First-principles data

With PBEsol, we obtain for the band of the symmetric Si-C stretch of CH3 bonded to Si (mixed with the motion of the slab's own bonds; symmetric Si-O stretch of O bonded to two Si; one mode per cell) at the reacting site after the step O-H* + SiMe3(OEt) → O-SiMe2(OEt)* + CH4 on hydroxylated α-cristobalite SiO₂(101) (single silanols, 4.9 OH/nm²) (1.6 nm² cell) (remark: not checked against measurements; the product may have lower forms; less sure, as it couples to atoms that were held; rough, from few k-points) an infrared intensity (per cell, summed over both in-plane directions) of 14 km/mol.